compound; symmetry; system; functional; result
C15H13Br2ClN2O3; No. 2; -; r2SCAN+rVV10 shifted to the HSE06 gap; "refractive index at long wavelengths 1.87; electronic permittivity 3.49; refractive index at 589 nm 1.96; birefringence at long wavelengths 0.548; birefringence at 589 nm 0.686; Abbe number 10"
Hf3C2P; No. 194; -; r²SCAN; resistivity times mean free path along worst axis 108 ×10⁻¹⁶ Ω m²
Ba2RhPt3Bi4 intermetallic; No. 115; -; r2SCAN+rVV10; "states at the Fermi level per eV per atom of its element (Ba 5d) 0.53; states at the Fermi level per eV per atom of its element (Rh 4d) 1.08; states at the Fermi level per eV per atom of its element (Pt 5d) 0.37; states at the Fermi level per eV per atom of its element (Bi 6s) 0.058; states at the Fermi level per eV per atom of its element (Bi 6p) 0.51"
Ti2Cu2Eu2Ba2O11; No. 123; 151Eu Mössbauer parameters; r²SCAN; mean isomer shift against EuF3 -1.6 mm/s
K2Co(SO4)2·6H2O; No. 14; -; r2SCAN+U; hole mass (along c) 25 m_e
Y2Sc4Sn3O2; I4/mmm; -; r²SCAN; "site moments (Y) 0.04 μB; site moments (Sc) 0.04 μB"
Ho4Ni11In20 intermetallic; No. 12; -; r²SCAN; volume 19 Å³ per atom
K2RaU2O7 (potassium radium uranium oxide); No. 139; -; r2SCAN+U; largest spin moment within a sphere 0.85 μB